First-principles data

formula & symmetry & system & functional & result \\
\hline
SnZr$_2$N & R3m & - & PET-OMat-S (machine-learned potential) & lowest Γ-point phonon frequency excluding acoustic modes (imaginary reported as negative) 90.92 cm^-1 \\
manganese aluminium boride MAB phase & - & +1% biaxial strain in the (001) plane & r²SCAN & lowest Γ-point phonon frequency excluding acoustic modes (imaginary reported as negative) 215.0 cm^-1 \\
ZnGaScO$_4$ & R3m & +1.5% biaxial strain in the (0001) plane, other dimensions held & PBEsol & lowest Γ-point phonon frequency excluding acoustic modes (imaginary reported as negative) 102.6 cm^-1; direction-averaged optical dielectric constant 4.508; directionally averaged long-wavelength refractive index 2.123; Δn (n$_e$ − n$_o$) -0.021 \\
POFCl2 & P21/c & at 2 GPa & HSE06+D3(BJ) & lowest Γ-point phonon frequency excluding acoustic modes (imaginary reported as negative) 30.75 cm^-1 \\
SnPb$_2$Se$_2$Te & P3m1 & - & PBEsol & lowest Γ-point phonon frequency excluding acoustic modes (imaginary reported as negative) 46.41 cm^-1 \\
ZrTiSSe$_3$ & P3m1 & on the lattice of TiPtSSe3 & rVV10 & lowest Γ-point phonon frequency excluding acoustic modes (imaginary reported as negative) 44.91 cm^-1 \\
alpha-germanium(II) telluride & R3m & +2.25% shear strain between [0001] and [1-100] & PET-OMAD-S (machine-learned potential) & lowest Γ-point phonon frequency excluding acoustic modes (imaginary reported as negative) 70.61 cm^-1 \\
PdRb$_2$F$_3$Cl & Amm2 & - & SevenNet-l3i5 (machine-learned potential) & lowest Γ-point phonon frequency excluding acoustic modes (imaginary reported as negative) 54.56 cm^-1 \\
NiAs-type niobium(II) sulfide & P6$_3$/mmc & +3% biaxial strain in the (10-10) plane, other dimensions held & vdW-DF3-opt1 & lowest Γ-point phonon frequency excluding acoustic modes (imaginary reported as negative) 121.5 cm^-1 \\
HgZn4SSe4 & R3m & -1% biaxial strain in the (10-10) plane & MACE-MPA-0 (machine-learned potential) & lowest Γ-point phonon frequency excluding acoustic modes (imaginary reported as negative) 21.90 cm^-1 \\
CrLu$_2$O$_6$ & I-42m & - & PET-MAD-S 1.6 (machine-learned potential) & lowest Γ-point phonon frequency excluding acoustic modes (imaginary reported as negative) 73.31 cm^-1 \\
TiZrGe$_2$O$_8$ & Immm & at 10 GPa & PET-OMat-S (machine-learned potential) & lowest Γ-point phonon frequency excluding acoustic modes (imaginary reported as negative) -46.18 cm^-1 \\
Cd$_5$Se$_4$Te & R3m & - & r²SCAN & lowest Γ-point phonon frequency excluding acoustic modes (imaginary reported as negative) 22.08 cm^-1 \\
AgNi$_2$V & P4/mmm & - & PET-OMat-S (machine-learned potential) & lowest Γ-point phonon frequency excluding acoustic modes (imaginary reported as negative) 100.5 cm^-1 \\
AuSc$_2$Mg & P4/mmm & - & PBEsol & lowest Γ-point phonon frequency excluding acoustic modes (imaginary reported as negative) 98.98 cm^-1 \\
MgZnGe & F-43m & - & HSE06 & lowest Γ-point phonon frequency excluding acoustic modes (imaginary reported as negative) 172.8 cm^-1 \\